Computed values

According to r²SCAN+SOC, AuSn [P6/mmm] has a density of states within about 0.2 eV of the Fermi level of 0.471 states/eV per atom.